Calculated properties

## orthorhombic BaSrRu2O6 (Amm2, No. 38), +2.4% uniaxial strain parallel to [100]
PBEsol results
longest distance from Sr to its first shell of neighbours: 2.614 Å
mean transverse strain: -0.773 %

## orthorhombic Ba2SrTi3O9 (Pmm2, No. 25), -3.6% uniaxial strain parallel to [001]
PBE results
longest distance from Sr to its first shell of neighbours: 3.444 Å
mean transverse strain: 0.826 %

## orthorhombic Sr2RhO2S2 (Imm2, No. 44), biaxially strained by +2% in the (001) plane
PBE results
longest distance from Sr to its first shell of neighbours: 3.460 Å
strain normal to the (001) plane: -1.269 %

## orthorhombic SrHfBi2Sb2 (Aem2, No. 39), biaxially strained by -1.5% in the (100) plane
PBEsol results
longest distance from Sr to its first shell of neighbours: 3.661 Å
strain normal to the (100) plane: 1.551 %

## orthorhombic Sr2HfTiO6 (Pmm2, No. 25), biaxially strained by -3% in the (001) plane
r2SCAN results
longest distance from Sr to its first shell of neighbours: 3.215 Å
strain normal to the (001) plane: 3.626 %

## orthorhombic SrCaTiSnO6 (Pmmm, No. 47), at p = 5 GPa
PBEsol results
longest distance from Sr to its first shell of neighbours: 2.788 Å
change in volume: -2.669 %

## orthorhombic strontium zirconium trioxide (Cmcm, No. 63), biaxially strained by -1.5% in the (001) plane
PBEsol results
longest distance from Sr to its first shell of neighbours: 3.022 Å
strain normal to the (001) plane: 1.258 %

## orthorhombic BST 50/50 (Amm2, No. 38), +1.5% uniaxial strain parallel to [001]
PBE results
longest distance from Sr to its first shell of neighbours: 3.120 Å
mean transverse strain: -0.325 %

## orthorhombic Sr2ZrTiO6 (Pmm2, No. 25), at p = 4 GPa
r2SCAN results
longest distance from Sr to its first shell of neighbours: 3.096 Å
change in volume: -2.477 %

## SrFePt (Imma), -1.2% uniaxial strain along [100]
PBEsol results
longest distance from Sr to its first shell of neighbours: 3.426 Å
mean transverse strain: 0.398 %

## orthorhombic SrInGe (Pnma, No. 62), +3% uniaxial strain parallel to [100]
PBEsol results
longest distance from Sr to its first shell of neighbours: 3.766 Å
mean transverse strain: -0.580 %

## orthorhombic Sr2OI2 (Ibam, No. 72), biaxially strained by +0.5% in the (100) plane
PBE results
longest distance from Sr to its first shell of neighbours: 2.399 Å
strain normal to the (100) plane: -0.880 %

## orthorhombic SrPbHfTiO6 (Pmm2, No. 25)
PBEsol results
longest distance from Sr to its first shell of neighbours: 3.102 Å

## SrZrNi4P4 (C2/m), -0.5% biaxial strain in the (100) plane
PBEsol results
longest distance from Sr to its first shell of neighbours: 3.055 Å
strain normal to the (100) plane: 0.423 %

## BaSrZr2O6 (Imm2), at 16 GPa
r2SCAN results
longest distance from Sr to its first shell of neighbours: 2.567 Å
change in volume: -8.100 %

## orthorhombic SrPbZr2O6 (Pmm2, No. 25), at p = 5 GPa
PBE results
longest distance from Sr to its first shell of neighbours: 2.817 Å
change in volume: -3.646 %

## Sr2SbVO6 (Pm), -1% uniaxial strain along [100]
PBE results
longest distance from Sr to its first shell of neighbours: 2.856 Å
mean transverse strain: 0.379 %

## orthorhombic SrHfMo2P6 (Pma2, No. 28), biaxially strained by +1.5% in the (001) plane
PBEsol results
longest distance from Sr to its first shell of neighbours: 3.328 Å
strain normal to the (001) plane: -0.848 %

## Sr4ScNbO8 (C2/m), -0.5% uniaxial strain along [010]
PBE results
longest distance from Sr to its first shell of neighbours: 2.994 Å
mean transverse strain: 0.106 %

## Sr2PdO3 (Immm), +1.2% biaxial strain in the (001) plane
PBE results
longest distance from Sr to its first shell of neighbours: 2.736 Å
strain normal to the (001) plane: -0.541 %

## orthorhombic Sr2Tl2NP (Pmmm, No. 47), at p = 2 GPa
r2SCAN results
longest distance from Sr to its first shell of neighbours: 3.263 Å
change in volume: -4.872 %

## orthorhombic SrNiOTe (Cmcm, No. 63), at p = 6 GPa
PBEsol results
longest distance from Sr to its first shell of neighbours: 2.481 Å
change in volume: -9.269 %

## triclinic Sr5Sb3O12 (P-1, No. 2), -0.8% uniaxial strain parallel to [010]
PBE results
longest distance from Sr to its first shell of neighbours: 3.097 Å
mean transverse strain: 0.247 %

## orthorhombic SrAl2HfO6 (Imm2, No. 44), biaxially strained by -1.6% in the (001) plane
PBE results
longest distance from Sr to its first shell of neighbours: 2.501 Å
strain normal to the (001) plane: 0.894 %